According to HSE, tetragonal BiLi2KS4 (I-42m, tetragonal) (remark: without LO-TO splitting) has a highest optical phonon frequency at Γ of 345 cm-1.
According to r²SCAN, orthorhombic MgSb2 (Pna21, orthorhombic) (remark: without LO-TO splitting) has a highest optical phonon frequency at Γ of 269 cm-1.
At the GGA-PBEsol level, cubic GaMg3 (Pm-3m, cubic) (remark: without LO-TO splitting) shows a highest optical phonon frequency at Γ of 275 cm-1.
According to GGA-PBEsol, rhombohedral Cd2Ir3Zr2 (R-3m, rhombohedral) (remark: without LO-TO splitting) has a highest optical phonon frequency at Γ of 203 cm-1.
According to GGA-PBEsol, trigonal Os2SrO6 (P-31m, trigonal) ((0001) plane strained biaxially by +1%) (remark: without LO-TO splitting) has a highest optical phonon frequency at Γ of 659 cm-1.
At the PET-OMat-S (machine-learned potential) level, tetragonal Ga4Ni3CoGe4 (I-42m, tetragonal) (ε_[110] = -3.6%, uniaxial) (remark: without LO-TO splitting) shows a highest optical phonon frequency at Γ of 262 cm-1.
At the AM05 level, Li3Sb (Fm-3m) (remark: without LO-TO splitting) shows a highest optical phonon frequency at Γ of 367 cm-1.
According to PET-OMAD-S+D3(BJ) (machine-learned potential), triclinic SnZnCu2S3Se (P1, triclinic) (+2% axial strain along [010] at fixed cross-section) (remark: without LO-TO splitting) has a highest optical phonon frequency at Γ of 331 cm-1.
At the r²SCAN level, Cs6OTe2 (P-3m1) (remark: without LO-TO splitting) shows a highest optical phonon frequency at Γ of 219 cm-1.
According to GGA-PBEsol, tetragonal Al3NiCo2 (P4/mmm, tetragonal) (remark: without LO-TO splitting) has a highest optical phonon frequency at Γ of 391 cm-1.
According to MACE-MPA-0+D3(BJ) (machine-learned potential), triclinic ZnCdI3Br (P1, triclinic) (remark: without LO-TO splitting) has a highest optical phonon frequency at Γ of 196 cm-1.
At the r2SCAN+rVV10 level, Bi2GeSb2Te7 (P-3m1) (remark: without LO-TO splitting) shows a highest optical phonon frequency at Γ of 171 cm-1.
According to HSE, orthorhombic PdTi martensite (remark: without LO-TO splitting) has a highest optical phonon frequency at Γ of 245 cm-1.
At the GGA-PBEsol level, orthorhombic Ga2La2O2Se3S (Pmc21, orthorhombic) (remark: without LO-TO splitting) shows a highest optical phonon frequency at Γ of 657 cm-1.
According to PET-MAD-S 1.6 (machine-learned potential), tetragonal PbMgSSe (P4/mmm, tetragonal) (remark: without LO-TO splitting) has a highest optical phonon frequency at Γ of 184 cm-1.
According to HSEsol, cubic RuScBa2O6 (Fm-3m, cubic) (remark: not the ground state; without LO-TO splitting) has a highest optical phonon frequency at Γ of 804 cm-1.
According to r²SCAN, tetragonal NiTiZr2 (P4/mmm, tetragonal) (remark: without LO-TO splitting) has a highest optical phonon frequency at Γ of 243 cm-1.
According to MACE-MPA-0 (machine-learned potential), orthorhombic AlGa4P4Sb (Imm2, orthorhombic) ((001) plane strained biaxially by -3%) (remark: without LO-TO splitting) has a highest optical phonon frequency at Γ of 435 cm-1.
According to PET-OMat-S (machine-learned potential), hexagonal RuGe2Al6 (P-62m, hexagonal) (remark: without LO-TO splitting) has a highest optical phonon frequency at Γ of 325 cm-1.
At the r²SCAN level, tetragonal CaBa4Se5 (I4/mmm, tetragonal) (at the lattice parameters of Ba4CaTe5) (remark: without LO-TO splitting) shows a highest optical phonon frequency at Γ of 176 cm-1.
According to MACE-MPA-0 (machine-learned potential), BaMn2Bi2 (I4/mmm) (remark: without LO-TO splitting) has a highest optical phonon frequency at Γ of 152 cm-1.
At the r²SCAN level, TaNb2Ti2Mo (Cmmm) (remark: without LO-TO splitting) shows a highest optical phonon frequency at Γ of 198 cm-1.
At the GGA-PBEsol level, PbSn5Se6 (C2/m) (+3.6% shear strain between [001] and [010]) (remark: without LO-TO splitting) shows a highest optical phonon frequency at Γ of 147 cm-1.
At the GGA-PBEsol level, orthorhombic ZnCu2SiS4 (Pmn21, orthorhombic) (P = 5 GPa) (remark: without LO-TO splitting) shows a highest optical phonon frequency at Γ of 541 cm-1.